Within PET-MAD-S 1.6 (machine-learned potential), Pb4SnSe4Te (space group R-3m) is found to have a modulus of rigidity (Hill average) of 22.37 GPa, a Hill-averaged Young's modulus of 57.65 GPa, an elastic stiffness c11 of 73.65 GPa, an elastic stiffness c12 of 25.36 GPa, an elastic stiffness c13 of 37.01 GPa and an elastic stiffness c33 of 62.90 GPa. Within PET-OMAD-S (machine-learned potential), Sr2NiSbO6 (space group Fm-3m) is found to have a modulus of rigidity (Hill average) of 86.12 GPa, a Hill-averaged Young's modulus of 217.8 GPa, an elastic stiffness c11 of 276.1 GPa, an elastic stiffness c12 of 92.78 GPa, an elastic stiffness c44 of 82.61 GPa and a highest Γ-point phonon frequency of the simulation cell of 680.0 cm⁻¹. MgCdZnTe3 (space group C2) was studied in PET-OMat-S (machine-learned potential), where its modulus of rigidity (Hill average) equals 15.06 GPa, its Hill-averaged Young's modulus equals 39.78 GPa, its VRH Poisson's ratio equals 0.320, its longitudinal sound velocity v_l (polycrystalline) equals 3.430 km s⁻¹, its transverse sound velocity v_t of the polycrystalline aggregate equals 1.763 km s⁻¹ and its elastic-constant Debye temperature T_D equals 182.5 K. Within PET-MAD-S 1.6 (machine-learned potential), Ra2IBr7 (space group P1) is found to have a modulus of rigidity (Hill average) of 7.02 GPa, a Hill-averaged Young's modulus of 18.01 GPa, a highest Γ-point phonon frequency of the simulation cell of 202.6 cm⁻¹, a VRH Poisson's ratio of 0.282, a longitudinal sound velocity v_l (polycrystalline) of 2.116 km s⁻¹ and a transverse sound velocity v_t of the polycrystalline aggregate of 1.167 km s⁻¹. Within DFT-PBEsol, Na4NpO5 (space group I4/m) is found to have a modulus of rigidity (Hill average) of 34.21 GPa, a Hill-averaged Young's modulus of 83.66 GPa, an elastic stiffness c11 of 59.37 GPa, an elastic stiffness c12 of 27.80 GPa, an elastic stiffness c13 of 41.14 GPa and an elastic stiffness c33 of 174.5 GPa. Within DFT-PBEsol, Ba6Au3As2P (space group Immm) is found to have a modulus of rigidity (Hill average) of 24.20 GPa, a Hill-averaged Young's modulus of 60.95 GPa, an alloy formation enthalpy from the Fm-3m parent compounds Ba2AuP and Ba2AuAs of -0.411 meV/atom, a VRH Poisson's ratio of 0.259, a longitudinal sound velocity v_l (polycrystalline) of 3.163 km s⁻¹ and a transverse sound velocity v_t of the polycrystalline aggregate of 1.803 km s⁻¹. Within rigid-ion Morse (force field), Sr3CaAl4O10 (space group P1) is found to have a modulus of rigidity (Hill average) of 43.14 GPa, a Hill-averaged Young's modulus of 114.8 GPa, a highest Γ-point phonon frequency of the simulation cell of 815.4 cm⁻¹, a VRH Poisson's ratio of 0.331, a longitudinal sound velocity v_l (polycrystalline) of 6.316 km s⁻¹ and a transverse sound velocity v_t of the polycrystalline aggregate of 3.175 km s⁻¹. Within DFT-r2SCAN, MgMnSi (space group P4/nmm) (remark: doubtful) is found to have a modulus of rigidity (Hill average) of 58.57 GPa, a Hill-averaged Young's modulus of 139.2 GPa, an elastic stiffness c11 of 140.0 GPa, an elastic stiffness c12 of 34.55 GPa, an elastic stiffness c13 of 38.51 GPa and an elastic stiffness c33 of 170.2 GPa.